Compound, Symmetry, Method, Calculated band gap [eV], lab value
rhombohedral BaTiO3, R3m, DFT-r2SCAN, 2.9, "BaTiO3 (tetragonal, P4mm): band gap 3.3 eV"
LiSiBO4, I-4, DFT-HSE06, 8.6, -